First-principles data

crystal & space group & system & theory & remark & result \\
\hline
B$_{6}$C & R$\bar{3}$m & Ga-on-C substitution, substitution level 1/8 & LDA & - & density of states within about 0.4 eV of the Fermi level 0.080 states/eV per atom \\
intermetallic Sc$_{4}$PtCu$_{2}$Ga & R$\bar{3}$m & Y-on-Sc substitution (14-fold site), substitution level 1/16 & r2SCAN & - & substitution energy 0.25 eV \\
strontium nickel germanide (SrNi$_{2}$Ge$_{2}$) & I4/mmm & (101) facet, slab thickness = 11.5 Å & HISS & doubtful: it includes the strain energy of another functional's geometry & surface energy 1.03 J/m² \\
strontium ruthenium oxide (SrRu$_{2}$O$_{6}$) & P6$_{3}$/mcm & - & mBEEF & doubtful: it includes the strain energy of another functional's geometry & formation energy -1.65 eV per atom \\
intermetallic Ag$_{3}$Al$_{5}$ & P2/m & neutral vacant Ag site (next to 6 Ag and 6 Al), simulation box of 32 atoms & LDA & - & density of states within about 0.4 eV of the Fermi level 0.312 states/eV per atom \\
intermetallic CaPtZnAl$_{2}$ & I4mm & (100) facet, slab thickness = 8.2 Å & r2SCAN & - & work function 3.91 eV \\
Cd$_{4}$ZnSeTe$_{4}$ & I$\bar{4}$m2 & - & optPBE-vdW & - & theoretical band gap 0.55 eV \\
palladium copper antimonide (Pd$_{5}$Cu$_{2}$Sb) & Fmmm & Bi-on-Sb substitution, substitution level 1/4 & LDA & doubtful: it includes the strain energy of another functional's geometry & substitution energy 0.94 eV \\
intermetallic MgScNi$_{4}$ & F$\bar{4}$3m & neutral vacant Sc site, 24-atom host supercell, chemical potentials taken from the elemental phases & r2SCAN & - & formation energy 3.61 eV \\
intermetallic HfNb$_{11}$Mn$_{8}$Ru$_{4}$ & I4/mmm & - & r2SCAN & - & lattice constant a 6.181 Å; lattice constant c 18.63 Å \\
intermetallic Pt$_{5}$Ni$_{4}$ & - & film, in (001) orientation,, slab thickness ca. 8 Å, Miller indices {210} in the underlying cubic lattice, Ir substitution at the outermost Ni positions & HSE06 & - & density of states within about 0.2 eV of the Fermi level 0.591 states/eV per atom; spin polarisation near the Fermi level -1.85 %; largest spin moment on one atom 1.345 μB \\
magnesium titanium carbide (MgTi$_{2}$C) & R3m & (11$\bar{2}$0) facet, slab thickness = 7.7 Å & LDA & doubtful: it includes the strain energy of another functional's geometry & surface energy 2.30 J/m² \\
molybdenum vanadium tin sulfide (Mo$_{2}$VSnS$_{8}$) & Imm2 & - & r²SCAN+D3(BJ) & - & formation energy -0.78 eV per atom \\
MgZn2O3 & C2221 & Ca substituting for Mg, 1 in 8 & HSE06 & doubtful: it includes the strain energy of another functional's geometry & substitution energy 0.04 eV \\
intermetallic Na$_{2}$Li$_{2}$CaBi$_{2}$ & R$\bar{3}$m & (11$\bar{2}$0) facet, slab thickness = 12.3 Å & MS0 & doubtful: it includes the strain energy of another functional's geometry & surface energy 0.48 J/m² \\
Y$_{8}$P$_{4}$Se$_{3}$ & C2/m & neutral vacant Y site (next to 3 P and 2 Se), 30-atom host supercell, chemical potentials taken from the elemental phases & MACE-MPA-0 (machine-learned potential) & - & formation energy 2.76 eV \\